Computed values

Calculations on Co2InNi2Sb2Sn in Pmm2 with DFT-HSE06 yield a vL (polycrystal) of 4.764 km/s, a polycrystalline transverse sound velocity of 2.464 km/s and a θD^el of 321.4 K. Calculations on AlB2-type BaGa2 in P6/mmm with DFT-HSE06 yield a calculated VBM–CBM gap of 0.00 eV. Calculations on Pt2AgS3 in P-3m1 with DFT-r2SCAN yield a directionally averaged hole effective mass (harmonic mean) of 0.628 m_e, a Voigt–Reuss–Hill shear modulus of 23.97 GPa, an aggregate Young's modulus Y (VRH) of 64.57 GPa, a C11 of 144.5 GPa, a C12 of 58.56 GPa and a C13 of 47.25 GPa. Calculations on the (110) surface of MgNbPt2 in P4/mmm (4.0 Å film) with MS-PBEl yield a DOS near EF (about ±0.2 eV) of 0.768 states/eV per atom.